| Crystal | Case | Method | Remark | Result |
|---|---|---|---|---|
| gas-phase reaction HCl + Si(NH2)4 → NH3 + SiCl(NH2)3 | second reactant: a molecular model of an amino group; surface modeled: silicon nitride | ωB97M-V//ωB97X-D3(BJ) | not checked against measurements | Δ_rH(298 K) -41.0 kJ mol⁻¹; Gibbs free energy change for the reaction at 100 °C and 1 bar -50.1 kJ mol⁻¹; Gibbs free energy change for the reaction at 200 °C and 1 bar -52.3 kJ mol⁻¹; Gibbs free energy change for the reaction at 300 °C and 1 bar -54.3 kJ mol⁻¹; Gibbs free energy change for the reaction at 400 °C and 1 bar -56.2 kJ mol⁻¹ |
| gas-phase reaction SiCl3OCH(CH2N(CH3)2)(CH3) → CH3N(CH2)CH3 + SiCl3OCHCH3 | - | rev-vdW-DF2//PBE0-D3(BJ) | not checked against measurements | Δ_rH(298 K) 315.5 kJ mol⁻¹ |
| gas-phase reaction AlH2(dmap) → AlH(dmap) + H | dmap: 1-dimethylamino-2-propoxide | optB88-vdW//PBE0-D3(BJ) | not checked against measurements | Δ_rH(298 K) 361.3 kJ mol⁻¹ |
| the gas-phase oxidative addition RhCp + SiH2Cl2 → Rh(SiH2Cl)CpCl | - | PBE0-D3(BJ)//ωB97X-D3(BJ) | the same calculation in ωB97M-V missed its lab check on transition metals' reaction enthalpies | Δ_rH(298 K) -166.5 kJ mol⁻¹ |
| gas-phase reaction Al(acac)Cl2 → Al(CH3)Cl2 + CH3C(O)CHCO | acac: acetylacetonate | r²SCAN+rVV10//PBE0-D3(BJ) | not checked against measurements | Δ_rH(298 K) 368.0 kJ mol⁻¹ |
| exchange reaction MoF6(g) + Zn(C2H5)2(g) → Mo(C2H5)F5(g) + Zn(C2H5)F(g) | - | PBE0-D3(BJ)//ωB97X-D3(BJ) | not checked against measurements | Δ_rH(298 K) -12.3 kJ mol⁻¹ |
| the gas-phase ligand exchange Ni(CH2CHCH2)2 + Al(CH3)3 → Ni(CH2CHCH2)(CH3) + Al(CH2CHCH2)(CH3)2 | - | ωB97M-V//ωB97X-D3(BJ) | not checked against measurements | Δ_rH(298 K) 136.0 kJ mol⁻¹; Gibbs free energy change for the reaction at 100 °C and 1 bar 123.5 kJ mol⁻¹; Gibbs free energy change for the reaction at 200 °C and 1 bar 119.6 kJ mol⁻¹; Gibbs free energy change for the reaction at 300 °C and 1 bar 115.6 kJ mol⁻¹; Gibbs free energy change for the reaction at 400 °C and 1 bar 111.5 kJ mol⁻¹ |
| gas-phase protolysis Ti(N(CH3)2)4 + HCl → Ti(N(CH3)2)3Cl + HN(CH3)2 | - | r²SCAN-D4//ωB97X-D3(BJ) | the same calculation in ωB97M-V missed its lab check on transition metals' reaction enthalpies | Δ_rH(298 K) -110.9 kJ mol⁻¹ |
| gas-phase reaction SiH2(CH3)2 → SiHCH3 + CH4 | - | CCSD(T)//PBE0-D3(BJ) | not checked against measurements | Δ_rH(298 K) 219.8 kJ mol⁻¹ |
| bimolecular oxidative-addition reaction between Ru(C6H6)(g) and CH3OH(g) producing RuH(C6H6)(CH3O)(g) | - | CCSD(T)//ωB97X-D3(BJ) (ωB97X-V for some structures) | the same calculation in ωB97M-V missed its lab check on transition metals' reaction enthalpies | Δ_rH(298 K) -173.0 kJ mol⁻¹ |
| the gas-phase reaction Ni(dmap)2 → Ni(dmap) + dmap | dmap: 1-dimethylamino-2-propoxide | RPBE//PBE0-D3(BJ) | not checked against measurements; a ground state's spin is unsure | Δ_rH(298 K) 326.4 kJ mol⁻¹ |
| gas-phase reaction Ti(N(CH3)2)3Cp → Ti(N(CH3)2)2Cp + N(CH3)2 | - | ωB97M-V//PBE0-D3(BJ) | not checked against measurements; unsure, as CCSD(T) disagrees | Δ_rH(298 K) 254.1 kJ mol⁻¹ |
| gas-phase reaction GaMe2Et → GaHMe2 + C2H4 | - | PBE0-D3(BJ) | not checked against measurements | ΔH_rxn at 298 K 124.3 kJ mol⁻¹; reaction entropy change at 298 K, 1 bar 139 J/(mol K) |
| CuCl + SiH2 → Cu(SiH2Cl) (insertion, gas phase) | - | PW6B95-D3(BJ)//ωB97X-D3(BJ) | the same calculation in ωB97M-V missed its lab check on transition metals' reaction enthalpies | Δ_rH(298 K) -263.1 kJ mol⁻¹ |
| gas-phase reaction SiH3Cl + H2O → SiH2Cl(OH) + H2 | - | PBE0-D3(BJ) | - | ΔH_rxn at 298 K -82.4 kJ mol⁻¹; reaction entropy change at 298 K, 1 bar -14 J/(mol K) |
| gas-phase reaction WEt6 + H2O → WEt5(OH) + C2H6 | - | PBE0-D3(BJ) | not checked against measurements | ΔH_rxn at 298 K -140.3 kJ mol⁻¹; reaction entropy change at 298 K, 1 bar 8 J/(mol K) |